| Crystal | System | Theory | Remark | O 1s XPS peak position on a binding-energy scale zeroed at the adsorbate-free surface's vacuum level and calibrated with one measured line [eV] | Binding energy offset of the oxygen 1s photoemission peak from the substrate's own peak [eV] |
|---|---|---|---|---|---|
| α-cristobalite SiO2(101) with 4.9 single silanols per nm² | surface O atom (bonded to H and Si, and to In of the adsorbate; donating an H bond to O; 0.1 Å below the adsorbate-free surface's top heavy atom) beside intact adsorbed InCl3, coverage 0.61 per nm² | HSE06 ΔSCF on r2SCAN+rVV10 geometries | its lab check passed, but had no case like this | 539.44 | 1.49 |